DFT results

When Ba<sub>2</sub>OsH<sub>6</sub> (Fm-3m) is calculated with PET-OMat-S (machine-learned potential), the lowest optical phonon at the zone centre (negative if imaginary) is 97.88 cm⁻¹.